DFT results

* Sc3RhNi2Sn3, (10-10) film, about 13 Å thick (on the ordered crystal's own axes), with Ti for the outermost Sc: PBEsol mean distance to the nearest neighbour 2.631 Å, height between the outermost atoms 10.55 Å, distance from a replaced site to the nearest atom of the rest of the film 2.603 Å
* Sr$_{2}$In$_{2}$Al (space group C2/m, #12), (100) surface, 10.4 Å thick film: r2SCAN mean distance to the nearest neighbour 3.033 Å, distance between the film's outermost nuclei 9.279 Å, shortest distance between two atoms 2.686 Å